Simulation summary

- InAl₂N₂As (#156), same cell size and shape as GaAl₂N₂As: DFT-PBEsol extinction coefficient κ (λ = 589 nm) 1.870, n(193 nm) 1.653, extinction coefficient κ (λ = 193 nm) 1.819
- Ti₂Ni₃ (#63), +3% [100] uniaxial strain, lateral dimensions fixed: DFT-PBEsol electronic DOS in a window of about ±0.2 eV centered on the Fermi energy 0.783 states/eV per atom, elastic strain energy 9.320 meV atom⁻¹, uniaxial normal stress (compression negative) 7.975 GPa
- VMn₈ (#139): DFT-PBEsol magnetization M 0.6 Bohr magnetons per atom
- Sc4In3N7 (I4/mmm), at 3 GPa: DFT-r2SCAN onset energy of strong light absorption (abs. coeff. 10/μm) 3.016 eV, reflectivity R(λ = 589 nm) 27.57 %, n(589 nm) 3.192, extinction coefficient κ (λ = 589 nm) 0.238, n(193 nm) 2.297, extinction coefficient κ (λ = 193 nm) 1.618
- Rb₃ReH₆ (#225): DFT-r2SCAN atomic volume 17 Å^3/atom
- AcAgSO₆ (#149): DFT-r2SCAN electronic DOS in a window of about ±0.2 eV centered on the Fermi energy 0.876 states/eV per atom
- Fe₄Ir₂GaGe (#115): DFT-PBEsol speed of sound (shear waves, polycrystal) 2.343 km s⁻¹, ΘD (elastic) 338.6 K
- CdZnSnO₄ (#51), [001] axis strained uniaxially by -2%: HSE06@PBE theoretical smallest valence-to-conduction band gap at the same k-point 2.145 eV
- Pb3H4Br2 (P-3m1): MS2 average electron effective mass 0.90 mₑ
- rutile niobium dioxide: vdW-DF-cx electronic DOS in a window of about ±0.2 eV centered on the Fermi energy 0.498 states/eV per atom
- Ti₂VS₂Se₄ (#156): rev-vdW-DF2+SOC theoretical electronic band gap 0.0 eV
- Sc₂RePt₃Si₄ (#115), same cell size and shape as Y₂RePt₃Si₄: DFT-HSE06 theoretical electronic band gap 0.0 eV
- Mn3Ag5 (P2/m): DFT-HSE06 theoretical electronic band gap 0.0 eV
- RhC₆N₆H₃ (#162), (0001) plane strained biaxially by -1.2%: DFT-r2SCAN (remark: doubtful) hole effective mass (harmonic mean over directions) 2.816 mₑ
- Mg₄La₂PtAg (#38): DFT-r2SCAN atomic volume 24 Å^3/atom
- CuAl₈ (#139), (001) plane strained biaxially by +1%: DFT-r2SCAN electronic DOS in a window of about ±0.2 eV centered on the Fermi energy 0.310 states/eV per atom, elastic strain energy 2.128 meV atom⁻¹, direction-averaged in-plane stress σip (positive for tension) 2.141 GPa